Computed values

SrGaGe [P-6m2] | r2SCAN | density of states within about 0.4 eV of the Fermi energy 0.363 states/eV per atom
GeSe2 (germanium(IV) selenide) [P-3m1], phosphorus at the selenium position (P_Se), 5.56% P | rev-vdW-DF2 | density of states within about 0.4 eV of the Fermi energy 0.408 states/eV per atom
Pd6Si2Ge [P-6] | SCAN | density of states within about 0.4 eV of the Fermi energy 0.214 states/eV per atom
W3MoGe2Si6 [Imm2], Zn substituting for Si (next to 2 Ge, 3 Si and 5 W), 16.7% Zn | PW91 | density of states within about 0.4 eV of the Fermi energy 0.337 states/eV per atom
ScNbS2Se2 [P3m1], arsenic at the selenium position (As_Se) (next to 3 Nb), 1 in 8 | PBE+D3(BJ) | density of states within about 0.4 eV of the Fermi energy 0.578 states/eV per atom
Ge3Si2C [Cm], bismuth at the germanium position (Bi_Ge) (next to 1 C), 1 in 18 | optB86b-vdW | density of states within about 0.4 eV of the Fermi energy 0.139 states/eV per atom
Ti3NbAl2C2 [P3m1] | r2SCAN+SOC | density of states within about 0.4 eV of the Fermi energy 0.350 states/eV per atom
Hf4TaC5 [I4/m], neutral Ta-on-Hf antisite, 30-atom cell | MS2 | density of states within about 0.4 eV of the Fermi energy 0.196 states/eV per atom